First-principles data

Formula & Symmetry & System & Theory & Remark & Result \\
\hline
Ta2AsP & Imm2, #44 & (100) surface plane, 10.1 Å film & r2SCAN & - & work function Φ 4.8 eV \\
AlGa3N3As & P3m1, #156 & C_N (site 3 of 3), 1 in 12 & PBEsol & doubtful & D(E) averaged from about 0.4 eV below to about 0.4 eV above E_F 0.087 states/eV per atom \\